Within PBE, lanthanum copper oxytelluride in P4/nmm (shear strain of +6.75% between the [110] and [001] directions) is found to have a nearest-neighbor distance averaged over all atoms of 2.518 angstrom, a minimum first-shell distance around Cu of 2.607 angstrom and a longest center-to-vertex distance in the Cu coordination polyhedron of 3.317 angstrom. Within PBE, Fe3SSe2 in P-6m2 (-2.4% strain along [1-100], no Poisson relaxation) is found to have a nearest-neighbor distance averaged over all atoms of 2.379 angstrom, a minimum first-shell distance around S of 2.343 angstrom and a longest center-to-vertex distance in the S coordination polyhedron of 2.483 angstrom. Within PBEsol, sodium ferrite in C2/m (biaxially strained by +2% in the (001) plane, cell otherwise fixed) (remark: doubtful) is found to have a nearest-neighbor distance averaged over all atoms of 2.113 angstrom, a minimum first-shell distance around O of 2.020 angstrom and a longest center-to-vertex distance in the O coordination polyhedron of 2.124 angstrom. Within PBEsol, Sc2GaAlO6 in Cm (+1.5% strain along [100], no Poisson relaxation) is found to have a nearest-neighbor distance averaged over all atoms of 1.930 angstrom, a minimum first-shell distance around Al of 1.918 angstrom and a longest center-to-vertex distance in the Al coordination polyhedron of 2.020 angstrom. Within PBEsol, HfTiSi2 in P21/m (biaxially strained by +1.6% in the (001) plane, cell otherwise fixed) is found to have a nearest-neighbor distance averaged over all atoms of 2.549 angstrom, a minimum first-shell distance around Ti of 2.606 angstrom and a longest center-to-vertex distance in the Ti coordination polyhedron of 2.846 angstrom. Within PBEsol, La5Si3 in I4/mcm (shear strain of +2.4% between the [100] and [001] directions) is found to have a nearest-neighbor distance averaged over all atoms of 2.970 angstrom, a minimum first-shell distance around La of 3.069 angstrom and a longest center-to-vertex distance in the La coordination polyhedron of 3.564 angstrom. Within r2SCAN+D3(BJ), Bi2Sb4Te9 in P-3m1 (-4.5% biaxial strain in the (0001) plane, other dimensions held) is found to have a nearest-neighbor distance averaged over all atoms of 3.002 angstrom, a minimum first-shell distance around Te of 2.953 angstrom and a longest center-to-vertex distance in the Te coordination polyhedron of 3.182 angstrom. D03 Mn3Ga (+4.5% strain along [110], no Poisson relaxation) was studied in PBEsol, where its nearest-neighbor distance averaged over all atoms equals 2.468 angstrom, its minimum first-shell distance around Mn equals 2.466 angstrom and its longest center-to-vertex distance in the Mn coordination polyhedron equals 2.548 angstrom.